First-principles data

formula; symmetry; case; theory; ¹⁷O isotropic hyperfine coupling constant [MHz]; ¹⁷O anisotropic hfi parameter (A∥ − a)/2 [MHz]; electric quadrupole interaction constant eQV_zz/h of O-17 [MHz]; spin density integrated over the atom's Voronoi cell [electrons]
alpha-quartz silicon(IV) oxide; P3₂21; complex of As on the Si site and a native O interstitial, charge 0, spin 1/2, about C1 symmetry, nucleus: O with 1 Si at 1.62 Å and 1 As at 1.78 Å, 2.2 Å from the atom with the most spin; DD-PBE0 on HSE06 geometries; -23.0; -25.0; -6.83; 0.125